Computed values

[r²SCAN+rVV10] RbIn5S8 [C2/m]: density = 4.60 g/cm³, energy above competing phases = -4 meV/atom, cohesive energy = 3.67 eV/atom
[r²SCAN+U] MgCoTe₂O₆ [Pmc2₁, No. 26]: density = 4.88 g/cm³, energy above competing phases = 31 meV/atom